DFT results

Crystal & System & Method & Remark & ν̃_harm of the band's lowest-wavenumber component [cm^-1] & Harmonic vibrational frequency of the band's highest mode [cm^-1] \\
\hline
α-cristobalite SiO2(101) surface with 4.9 single silanol groups per nm² & band of the rock of CH3 bonded to N (the 2nd highest in wavenumber of 3 such; 3 modes per cell) at the reacting site after the step La-O-H* + Hf(NMe2)4 → La-O-Hf(NMe2)3* + HNMe2 (earlier: LaCp3 binds at O-H and loses Cp as CpH, then H2O replaces the grafted group's Cp with OH, releasing CpH (twice)), cell area 1.6 nm² & r2SCAN+rVV10 & such values missed their lab check in r2SCAN+rVV10; other bonds also changed, which the equation doesn't show; the product may have lower forms & 1149 & 1154 \\
(0001) surface of β-Si3N4 bearing 6.0 NH2 and 6.0 NH per square nanometer & band of the antisymmetric deformation of CH3 bonded to C (mixed with the antisymmetric deformation of CH3 bonded to N; 3 modes per cell) at the reacting site before the step N-Hf(NH2)(NEtMe)2* + NH3 → N-Hf(NH2)2(NEtMe)* + HNEtMe (earlier: Hf(NEtMe)4 binds at N-H and loses NEtMe as HNEtMe, then NH3 replaces the grafted group's NEtMe with NH2, releasing HNEtMe), cell area 1.5 nm² & r2SCAN+rVV10 & such values missed their lab check in r2SCAN+rVV10 & 1468 & 1486 \\